First-principles data

Nb3Mo3SnSi in R3, no. 146
functional: r²SCAN
Bader volume averaged over Nb sites: 14.8 Å³
Bader volume averaged over Mo sites: 17.1 Å³
Bader volume averaged over Sn sites: 19.0 Å³
Bader volume averaged over Si sites: 17.3 Å³

C8H17NO8 in P-1
functional: r2SCAN+rVV10
principal component of the electric field gradient at the nitrogen site: -2.94 ×10²¹ V/m²
asymmetry parameter η of the N EFG tensor: 0.93
N quadrupolar coupling magnitude: 1.46 MHz
highest NQR transition frequency for N: 1.43 MHz